Computed values

When w-BN [P63mc] is calculated with GFN1-xTB (tight binding), the ΔE relative to P63/mmc is -92.73 meV atom⁻¹.